First-principles data

Calculations on Ba2CaO3 [P-3m1] (start: r²SCAN) with G₀W₀@r2SCAN yield a lowest direct QP gap from one-shot GW starting from r2SCAN of 4.41 eV and a difference between the direct and fundamental band gaps (G0W0 from r2SCAN) of 0.13 eV.
With r2SCAN+rVV10, we obtain for calcium ferrite-type CaAl2O4 a net spin moment of 0.0 μB per atom.
Calculations on Y2IrO6 [P21/c] with r2SCAN+rVV10 yield a max. atomic moment of 1.11 μB, a net magnetization of 0.00 T and an energy gain of the FM state over the most stable alternative spin configuration of -36 meV per magnetic atom.
Calculations on Ti5Sb3(0001) [P63/mcm] with r2SCAN yield a specific surface energy of 1.0 J/m².